Compound, Space group, Theory, Remark, Net magnetic moment [μB/atom]
WMo3, Fm-3m, DFT (LDA), -, 0.00
Hf₂Cu₂In, P4₂/mnm, DFT-r2SCAN, the magnetic order is undecided, 0.09
rock-salt TiN, Fm-3m, DFT-r2SCAN, -, 0.00
LaRhPdGe2, P4/nmm, DFT-r2SCAN, -, 0.00
Cd3ZnO4, Pmn21, r²SCAN+rVV10, -, 0.00
Cs₁₆Ag₈YSc₇Br₄₈, Fm-3m, HSEsol, -, 0.00
Lu₂Ir₃Si₅, Ibam, DFT-r2SCAN, -, 0.00
Ca₇NiSc₁₆Se₃₂, C2/m, DFT-r2SCAN, -, 0.00
GdCuBr, P-3m1, r²SCAN+rVV10, -, 0.00
LaIr₂P, P6₂22, DFT-r2SCAN, -, 0.00
SrZn3Ga, I4mm, DFT-PBEsol, -, 0.00
sillimanite (Al₂SiO₅), Pnma, DFT-r2SCAN, -, 0.00
Er₃Mg₄, I4/mmm, DFT-r2SCAN, 4f moments left out, 0.00
NiAsO₃, P1, r²SCAN+U, -, 0.00
SiO₂, C2/m, DFT-r2SCAN, -, 0.00
LaAuAl₃, I4mm, DFT-r2SCAN, -, 0.00
BaPr₂ZnS₅, I4/mcm, DFT-r2SCAN, 4f moments left out, 0.00
Ti₄C₃Bi, R-3m, DFT-r2SCAN, the magnetic order is undecided, 0.10
Mo₁₅Os, Pm-3m, DFT-r2SCAN, -, 0.00
V11Ge8, Pnma, DFT-r2SCAN, the magnetic order is undecided, 0.00
Rh₇Al, Fm-3m, DFT-r2SCAN, -, 0.00
La₅PTe₄, I4/mmm, r²SCAN+rVV10, -, 0.00
MnTi₇S₂₄, P1, r²SCAN+rVV10, the magnetic order is undecided, 0.09
Ba₂Zr₇O₁₆, R-3, r²SCAN+rVV10, -, 0.00
In₂SnBr₆, R3, r²SCAN+rVV10, -, 0.00
pyrochlore Y₂V₂O₇, -, DFT-r2SCAN, -, 0.18
LuTc2, P63/mmc, r²SCAN+rVV10, -, 0.00
BiIn12Sb3O28, C2/m, DFT-HSE06, -, 0.00
AlSiSe₃, P-31m, r²SCAN+rVV10, -, 0.00
Cs3MnCl6, I4/mmm, r²SCAN+U+rVV10, -, 0.00
Ca2Rh2As, Fdd2, DFT-r2SCAN, -, 0.00
Ti₃CP, Cmcm, DFT-r2SCAN, -, 0.00